distorted form of the adsorbate-free c-TaN(100) surface, W atom (in C12H30N4W; bonded to 4 N, and to N of the surface) of reacted W(NtBu)2(NMe2)2 (split into C10H24N3W (on N and Ta) and C2H6N (on Ta)), coverage 0.65 per nm² / r2SCAN ΔSCF on r2SCAN+rVV10 geometries (remark: not checked against measurements; the thin slab distorts; the surface is metastable, as it has a lower form; the slab is probably too thin, so it may be 0.4 eV off; other products may be lower; less sure for a transition metal in a compound) / core-level W 4f7/2 binding-energy shift (relative to W bonded to 4 N in gaseous W(NtBu)2(NMe2)2, after adding the adsorbate-free surface's work function): -2.33 eV / initial-state part of the W 4f7/2 shift (relative to W bonded to 4 N in gaseous W(NtBu)2(NMe2)2, after adding the adsorbate-free surface's work function): 0.28 eV / final-state (screening) part of the W 4f7/2 shift (relative to W bonded to 4 N in gaseous W(NtBu)2(NMe2)2, after adding the adsorbate-free surface's work function): -2.61 eV
bare Ir(111) surface, W atom (in Cl3W; bonded to 3 Cl, and to 4 Ir of the surface) of the adsorbed product of the step WCl4* → WCl3* + Cl* (earlier: WCl5 dissociates at its bond to Cl), coverage 0.98 per nm² / RPBE ΔSCF on r2SCAN+rVV10 geometries (remark: not checked against measurements; the product may have lower forms; less sure for a transition metal in a compound) / core-level W 4f7/2 binding-energy shift (relative to W bonded to 6 F in gaseous WF6, after adding the adsorbate-free surface's work function): -7.56 eV
clean CoSi$_{2}$(111) with the surface stacking sequence Si/Co/Si, W atom (bonded to O and 4 Cl, and to Si and Co of the surface) of intact adsorbed WOCl4, coverage 0.91 per nm² / r2SCAN ΔSCF on r2SCAN+rVV10 geometries (remark: not checked against measurements; partly dissociated, with a bond stretched by over 18%; at best metastable, as a reacted form is lower; less sure for a transition metal in a compound) / core-level W 4f7/2 binding-energy shift (relative to W bonded to O and 4 Cl in gaseous WOCl4, after adding the adsorbate-free surface's work function): -5.18 eV / initial-state part of the W 4f7/2 shift (relative to W bonded to O and 4 Cl in gaseous WOCl4, after adding the adsorbate-free surface's work function): -1.63 eV / final-state (screening) part of the W 4f7/2 shift (relative to W bonded to O and 4 Cl in gaseous WOCl4, after adding the adsorbate-free surface's work function): -3.55 eV
AlN(10-10) fully covered with Al-OH and N-H groups (one OH per top Al, one H per top N), W atom (in F6W; bonded to 6 F, and to O of the surface) of reacted WF6 (turned into F6OW (with O from the slab, on Al)), coverage 1.08 per nm² / PBEsol ΔSCF on r2SCAN+rVV10 geometries (remark: not checked against measurements; the surface is metastable, as it has a lower form; other products may be lower; less sure, as electrons probably drifted into a level that the hole pulls down; less sure for a transition metal in a compound) / core-level W 4f7/2 binding-energy shift (relative to W bonded to 6 F in gaseous WF6): -3.59 eV
bare Pt(111) surface, W atom (in Cl4W; bonded to 4 Cl, and to 3 Pt of the surface) of the adsorbed product of the step WCl5 → WCl4* + Cl*, coverage 0.94 per nm² / PBEsol ΔSCF on r2SCAN+rVV10 geometries (remark: not checked against measurements; the program warned about the relaxation's electronic state; the product may have lower forms; less sure for a transition metal in a compound) / core-level W 4f7/2 binding-energy shift (relative to W bonded to 6 F in gaseous WF6, after adding the adsorbate-free surface's work function): -6.44 eV
bare (0001) surface of α-Al$_{2}$O$_{3}$, W atom (in F4W; bonded to 4 F, and to 3 O of the surface) of the adsorbed product of the step WF5* → WF4* + F* (earlier: WF6 dissociates at its bond to F), coverage 0.73 per nm² / HSE06 ΔSCF on r2SCAN+rVV10 geometries (remark: not checked against measurements; the product may have lower forms; less sure, as electrons probably drifted into a level that the hole pulls down; less sure for a transition metal in a compound) / core-level W 4f7/2 binding-energy shift (relative to W bonded to 6 F in gaseous WF6): -3.82 eV
clean m-HfO$_{2}$(-111), W atom (in Cl5W; bonded to 5 Cl, and to O of the surface) of reacted WCl6 (split into Cl5W (on Hf and O) and Cl (on Hf)), coverage 0.76 per nm² / HSE06 ΔSCF on r2SCAN+rVV10 geometries (remark: not checked against measurements; other products may be lower; less sure, as electrons probably drifted into a level that the hole pulls down; less sure for a transition metal in a compound) / core-level W 4f7/2 binding-energy shift (relative to W bonded to 6 Cl in gaseous WCl6): -1.98 eV